Task: estimate the r2SCAN+rVV10 result for a shorted metal-ferroelectric-metal structure of Pca2_1 Hf0.5Zr0.5O2(001) with O-terminated RuO2(100) as top and bottom electrodes (8 cation planes thick, ordered alloy, rutile RuO2 strained to fit the film, abrupt single-domain model, polarization counted from cubic fluorite, with 1/2 O added and 1/2 H added for each outermost cation at its top interface, polarized toward the top interface, planes counted from the interface that the polarization points away from) (remark: not checked against measurements).
Answer: DOS at the Fermi level in cation layer 1 0.049 per eV per cation, DOS at the Fermi level in cation layer 2 0.0032 per eV per cation, DOS at the Fermi level in cation layer 3 0.00046 per eV per cation, DOS at the Fermi level in cation layer 4 3.7e-05 per eV per cation, DOS at the Fermi level in cation layer 5 2.9e-05 per eV per cation and DOS at the Fermi level in cation layer 6 0.00021 per eV per cation

Task: estimate the r2SCAN+rVV10 result for a shorted capacitor of wurtzite Al0.67Sc0.33N (0001) between a platinum (111) bottom electrode and a palladium (111) top electrode (8 cation planes thick, ordered alloy with zigzag chains of the rarer cation, fcc Pt and fcc Pd strained to fit the film, abrupt single-domain model, polarized away from the top interface, planes counted from the interface that the polarization points away from) (remark: not checked against measurements).
Answer: DOS at the Fermi level in cation layer 1 0.022 per eV per cation, DOS at the Fermi level in cation layer 2 0.0046 per eV per cation, DOS at the Fermi level in cation layer 3 0.00052 per eV per cation, DOS at the Fermi level in cation layer 4 0.00013 per eV per cation, DOS at the Fermi level in cation layer 5 0.00029 per eV per cation and DOS at the Fermi level in cation layer 6 0.00067 per eV per cation

Task: estimate the r2SCAN+rVV10 result for a shorted metal-ferroelectric-metal structure of Pca2_1 ZrO2(001) with Ti-terminated TiN(111) as top and bottom electrodes (8 cation planes thick, rock-salt TiN strained to fit the film, abrupt single-domain model, polarization counted from cubic fluorite, with 1 O added for each outermost cation at its top interface, polarized away from the top interface, planes counted from the interface that the polarization points away from) (remark: not checked against measurements).
Answer: DOS at the Fermi level in cation layer 1 0.021 per eV per cation, DOS at the Fermi level in cation layer 2 0.0015 per eV per cation, DOS at the Fermi level in cation layer 3 0.00012 per eV per cation, DOS at the Fermi level in cation layer 4 0.00010 per eV per cation, DOS at the Fermi level in cation layer 5 0.00050 per eV per cation and DOS at the Fermi level in cation layer 6 0.0070 per eV per cation

Q: What does r2SCAN+rVV10 give for a shorted metal-ferroelectric-metal structure of Pca2_1 Hf0.5Zr0.5O2(001) with Ti-terminated TiN(111) as top and bottom electrodes (8 cation planes thick, ordered alloy, rock-salt TiN strained to fit the film, abrupt single-domain model, polarization counted from cubic fluorite, with Sc in place of all the outermost cations and 1/2 O removed for each outermost cation at its top interface, polarized toward the top interface, planes counted from the interface that the polarization points away from) (remark: not checked against measurements; the film became distorted at an interface)?
A: The DOS at the Fermi level in cation layer 1 is 0.22 per eV per cation, the DOS at the Fermi level in cation layer 2 is 0.013 per eV per cation, the DOS at the Fermi level in cation layer 3 is 0.0020 per eV per cation, the DOS at the Fermi level in cation layer 4 is 0.00029 per eV per cation, the DOS at the Fermi level in cation layer 5 is 0.00065 per eV per cation and the DOS at the Fermi level in cation layer 6 is 0.0067 per eV per cation.

Task: estimate the r2SCAN+rVV10 result for a shorted metal-ferroelectric-metal structure of Pca2_1 Hf0.5Zr0.5O2(001) with Ti-terminated TiC(111) as top and bottom electrodes (8 cation planes thick, ordered alloy, rock-salt TiC strained to fit the film, abrupt single-domain model, polarization counted from cubic fluorite, polarized from bottom to top, with one O moved from the film's outermost layer into the electrode at the top interface, one per 79 Å², neutral cell, planes counted from the interface that the polarization points away from) (remark: not checked against measurements; an electrode reconstructed; the defect may be spread over several sites; the film became distorted at an interface).
Answer: DOS at the Fermi level in cation layer 1 0.16 per eV per cation, DOS at the Fermi level in cation layer 2 0.011 per eV per cation, DOS at the Fermi level in cation layer 3 0.0013 per eV per cation, DOS at the Fermi level in cation layer 4 0.00032 per eV per cation, DOS at the Fermi level in cation layer 5 0.0010 per eV per cation and DOS at the Fermi level in cation layer 6 0.0084 per eV per cation

Task: estimate the r2SCAN+rVV10 result for the short-circuited Ir/o-Hf0.5Zr0.5O2/Ir heterostructure (polar Pca2_1 phase, all layers (111)-oriented) (6 cation planes thick, ordered alloy, fcc Ir strained to fit the film, abrupt single-domain model, polarization counted from cubic fluorite, with 1/2 H added for each outermost cation at its top interface, polarized away from the top interface, planes counted from the interface that the polarization points away from) (remark: not checked against measurements).
Answer: DOS at the Fermi level in cation layer 1 0.026 per eV per cation, DOS at the Fermi level in cation layer 2 0.0015 per eV per cation, DOS at the Fermi level in cation layer 3 9.4e-05 per eV per cation, DOS at the Fermi level in cation layer 4 0.00014 per eV per cation, DOS at the Fermi level in cation layer 5 0.0032 per eV per cation and DOS at the Fermi level in cation layer 6 0.059 per eV per cation

Q: What does r2SCAN+rVV10 give for a short-circuited Ru(0001)/wurtzite AlN(0001)/Ru(0001) capacitor (8 cation planes thick, hcp Ru strained to fit the film, abrupt single-domain model, with 2/3 N added for each outermost cation at its top interface, polarized toward the top interface, planes counted from the interface that the polarization points away from) (remark: not checked against measurements)?
A: The DOS at the Fermi level in cation layer 1 is 0.0070 per eV per cation, the DOS at the Fermi level in cation layer 2 is 0.00071 per eV per cation, the DOS at the Fermi level in cation layer 3 is 7.4e-05 per eV per cation, the DOS at the Fermi level in cation layer 4 is 1e-05 per eV per cation, the DOS at the Fermi level in cation layer 5 is 2.5e-05 per eV per cation and the DOS at the Fermi level in cation layer 6 is 0.00020 per eV per cation.

Task: estimate the r2SCAN+rVV10 result for a ferroelectric Pca2_1 ZrO2(111) film sandwiched between Ru(0001) electrodes under short-circuit conditions (6 cation planes thick, hcp Ru strained to fit the film, abrupt single-domain model, polarization counted from cubic fluorite, with 1 O removed for each outermost cation at its top interface, polarized toward the top interface, planes counted from the interface that the polarization points away from) (remark: not checked against measurements).
Answer: DOS at the Fermi level in cation layer 1 0.10 per eV per cation, DOS at the Fermi level in cation layer 2 0.0058 per eV per cation, DOS at the Fermi level in cation layer 3 0.00041 per eV per cation, DOS at the Fermi level in cation layer 4 0.00085 per eV per cation, DOS at the Fermi level in cation layer 5 0.014 per eV per cation and DOS at the Fermi level in cation layer 6 0.23 per eV per cation

Q: What does r2SCAN+rVV10 give for (0001)-oriented wurtzite Al0.67Sc0.33N between short-circuited titanium-terminated TiN(111) electrodes (8 cation planes thick, ordered alloy with zigzag chains of the rarer cation, rock-salt TiN strained to fit the film, abrupt single-domain model, with Al in place of all the outermost cations at its top interface, polarized away from the top interface, planes counted from the interface that the polarization points away from) (remark: not checked against measurements; the electrode is strained by up to 5.6%)?
A: The DOS at the Fermi level in cation layer 1 is 0.025 per eV per cation, the DOS at the Fermi level in cation layer 2 is 0.0080 per eV per cation, the DOS at the Fermi level in cation layer 3 is 0.00061 per eV per cation, the DOS at the Fermi level in cation layer 4 is 9.2e-05 per eV per cation, the DOS at the Fermi level in cation layer 5 is 0.00020 per eV per cation and the DOS at the Fermi level in cation layer 6 is 0.0011 per eV per cation.

Q: What does r2SCAN+rVV10 give for the Au(001)/P4mm-PbZr0.5Ti0.5O3(001)/Au(001) junction in short circuit (17 cation planes thick, ending in (Zr,Ti)O2, ordered alloy, fcc Au strained to fit the film, abrupt single-domain model, planes counted from the interface that the polarization points away from) (remark: not checked against measurements)?
A: The DOS at the Fermi level in cation layer 1 is 0.012 per eV per cation, the DOS at the Fermi level in cation layer 2 is 0.0060 per eV per cation, the DOS at the Fermi level in cation layer 3 is 0.00099 per eV per cation, the DOS at the Fermi level in cation layer 4 is 0.00010 per eV per cation, the DOS at the Fermi level in cation layer 5 is 2.3e-05 per eV per cation and the DOS at the Fermi level in cation layer 6 is 2.1e-06 per eV per cation.

Q: What does r2SCAN+rVV10 give for a shorted capacitor of tetragonal (P42/nmc) HfO2 (100) between O-ended RuO2(100) electrodes (8 cation planes thick, clamped to the polar phase's lattice, pseudocubic indices, fourfold axis in the plane along the polar phase's long axis, rutile RuO2 strained to fit the film, abrupt single-domain model, planes counted from an interface, mean of both sides) (remark: not checked against measurements; the film's middle turned polar; an electrode reconstructed)?
A: The DOS at the Fermi level in cation layer 1 is 0.052 per eV per cation, the DOS at the Fermi level in cation layer 2 is 0.00265 per eV per cation, the DOS at the Fermi level in cation layer 3 is 0.000265 per eV per cation and the DOS at the Fermi level in cation layer 4 is 1.75e-05 per eV per cation.

Q: What does r2SCAN+rVV10 give for a shorted capacitor of polar (Pca21) Hf0.5Zr0.5O2 (111) between Ru(0001) electrodes (6 cation planes thick, ordered alloy, hcp Ru strained to fit the film, abrupt single-domain model, polarization counted from cubic fluorite, with W in place of the metal of the electrode's first plane at its top interface, polarized toward the top interface, planes counted from the interface that the polarization points away from) (remark: not checked against measurements; the film became distorted at an interface)?
A: The DOS at the Fermi level in cation layer 1 is 0.083 per eV per cation, the DOS at the Fermi level in cation layer 2 is 0.0048 per eV per cation, the DOS at the Fermi level in cation layer 3 is 0.00027 per eV per cation, the DOS at the Fermi level in cation layer 4 is 0.00034 per eV per cation, the DOS at the Fermi level in cation layer 5 is 0.0075 per eV per cation and the DOS at the Fermi level in cation layer 6 is 0.13 per eV per cation.

Task: estimate the r2SCAN+rVV10 result for a ferroelectric Pca2_1 HfO2(111) film sandwiched between Ru(0001) electrodes under short-circuit conditions (6 cation planes thick, hcp Ru strained to fit the film, abrupt single-domain model, polarization counted from cubic fluorite, polarized from bottom to top, with one O vacancy just above cation plane 1 from the bottom (by its place in the cubic fluorite), on a site that is threefold in the bulk, one per 45 Å², neutral cell, planes counted from the interface that the polarization points away from) (remark: not checked against measurements; the vacancy moved to another sort of site, and these values are for that one).
Answer: DOS at the Fermi level in cation layer 1 0.13 per eV per cation, DOS at the Fermi level in cation layer 2 0.0070 per eV per cation, DOS at the Fermi level in cation layer 3 0.00032 per eV per cation, DOS at the Fermi level in cation layer 4 0.00035 per eV per cation, DOS at the Fermi level in cation layer 5 0.0065 per eV per cation and DOS at the Fermi level in cation layer 6 0.14 per eV per cation

Q: What does r2SCAN+rVV10 give for a ferroelectric Pca2_1 Hf0.5Zr0.5O2(001) film sandwiched between Ti(0001) electrodes under short-circuit conditions (8 cation planes thick, ordered alloy, hcp Ti strained to fit the film, abrupt single-domain model, polarization counted from cubic fluorite, polarized from bottom to top, with one O moved from the film's outermost layer into the electrode at the top interface, one per 79 Å², neutral cell, planes counted from the interface that the polarization points away from) (remark: not checked against measurements; the film became distorted at an interface)?
A: The DOS at the Fermi level in cation layer 1 is 0.12 per eV per cation, the DOS at the Fermi level in cation layer 2 is 0.0083 per eV per cation, the DOS at the Fermi level in cation layer 3 is 0.00096 per eV per cation, the DOS at the Fermi level in cation layer 4 is 0.00018 per eV per cation, the DOS at the Fermi level in cation layer 5 is 0.00071 per eV per cation and the DOS at the Fermi level in cation layer 6 is 0.011 per eV per cation.